Computed values

## Br1 N1 Nb1 (#156)
PBE+D3(BJ) results
cell length a: 3.278 Å
c: 22.09 Å
calculated density: 6.037 g/cm3
mean nearest-neighbour distance: 2.252 Å
average bond length from Nb to its 3 closest atoms: 2.196 Å

## Cu1 I8 Ni3 (#12)
PBE+D3(BJ) results
cell length a: 12.91 Å
cell parameter along the b axis: 3.869 Å
c: 13.55 Å
calculated density: 6.228 g/cm3
mean nearest-neighbour distance: 2.699 Å
lattice parameter β (conventional cell): 98.70 °